Calculated properties

1. Pd₃Ca₂Ge [R3̄m]: DFT (r2SCAN) ρ_0λ along c 13.73 10⁻¹⁶ Ω m²
2. LaSn2Ge2 [P-3m1], on the lattice of LaGa2Ge2: DFT (PBEsol) ρ_0λ along c 11.42 10⁻¹⁶ Ω m²
3. V₂TaHfGe₂ [P4mm]: DFT (r2SCAN) ρ_0λ along c 37.94 10⁻¹⁶ Ω m²
4. Mg3Ir2Ag [P4/mmm]: DFT (r2SCAN) ρ_0λ along c 14.50 10⁻¹⁶ Ω m²
5. Hf5In [P-62m]: DFT (r2SCAN) ρ_0λ along c 18.48 10⁻¹⁶ Ω m²
6. MgNb2Rh3 [P4/mmm]: DFT (r2SCAN) ρ_0λ along c 10.43 10⁻¹⁶ Ω m²
7. Ru₂LaGe₂ [I4/mmm]: DFT (PBEsol) ρ_0λ along c 9.422 10⁻¹⁶ Ω m²
8. CoTa₂ [I4/mcm]: DFT (PBEsol) ρ_0λ along c 12.53 10⁻¹⁶ Ω m²
9. In₃HfY₂ [P4/mmm], on the lattice of Sc2HfIn3: DFT (PBEsol) ρ_0λ along c 28.17 10⁻¹⁶ Ω m²
10. NbO-type tungsten mononitride, -2% biaxial strain in the (001) plane: DFT (PBEsol) ρ_0λ along c 10.45 10⁻¹⁶ Ω m², energy relative to the unstrained structure 28.84 meV/atom, average in-plane stress (tensile positive) -21.35 GPa
11. CuBa₂N₂ [I4/mmm], on the lattice of Ca2CuN2: DFT (PBEsol) ρ_0λ along c 63.46 10⁻¹⁶ Ω m²
12. PtAg [P4/mmm], 3 + 3 superlattice: DFT (PBEsol) ρ_0λ along c 16.03 10⁻¹⁶ Ω m²
13. Pd2AuCu3 [P4/mmm]: DFT (r2SCAN) ρ_0λ along c 14.42 10⁻¹⁶ Ω m²
14. ZrTiZn [P4/nmm], on the lattice of ZrTiCu: DFT (PBEsol) ρ_0λ along c 18.55 10⁻¹⁶ Ω m²
15. HfVW [P4/nmm]: DFT (r2SCAN) ρ_0λ along c 18.90 10⁻¹⁶ Ω m²
16. Al₂CdZn₂ [I4/mmm], on the lattice of Zn2InAl2: DFT (r2SCAN) ρ_0λ along c 9.218 10⁻¹⁶ Ω m²